Compound; Symmetry; Theory; Remark; Highest optical phonon frequency at Γ [cm^-1]
SrCaSn2TeS3; Pm; r2SCAN; without LO-TO splitting; 258